Calculated properties

c-BN, point defect Ti_B, net charge -1, total spin 1, approximate point group Td
functional: DD-PBE0 on HSE06 geometries
net unpaired spin on all boron atoms combined: 0.18 electrons
net unpaired spin on all nitrogen atoms combined: 0.25 electrons
net unpaired spin on all titanium atoms combined: 1.57 electrons